{"compound": "o-hafnia", "space_group": "Pca2₁, #29", "system": "complex formed by substitutional F on the O site and substitutional La on the Hf site (FO–LaHf), charge -1, spin 1/2, on the O site with 3 Hf at a mean 2.10 Å, about C1 symmetry, nucleus: Hf with 7 O at 2.03 to 2.26 Å, 5.74 Å from the atom with the most spin", "method": "PBEsol on HSE06 geometries", "remark": "hardly checked against measurements for such a metal; this charge is never the stable one; the electron may be partly the host's own; the orbital term is left out, and may be large; the isotropic part lacks core polarization", "A_iso(¹⁷⁷Hf) [MHz]": 16.2, "¹⁷⁷Hf anisotropic hyperfine parameter b (A∥ = a + 2b) [MHz]": 0.45}